At the MACE-MPA-0 (machine-learned potential) level, MgTlO₆Br in P312, #149 (on the lattice of MgTlO6I) (remark: without LO-TO splitting) shows a highest zone-center phonon of 509 cm⁻¹.
At the HSE06 level, In₂GaNAs₂ in P3m1, #156 shows a bulk modulus of 77 GPa.
At the PET-MAD-S 1.6 (machine-learned potential) level, RbK2TeH in P4/mmm shows a volume of 32 Å³ per atom.
According to PET-OMat-S (machine-learned potential), L12 Ni₃Ge (+1.6% uniaxial strain along [111], other dimensions held) has an energy relative to the unstrained cell of 2.903 meV/atom and a uniaxial stress, positive in tension of 5.019 GPa.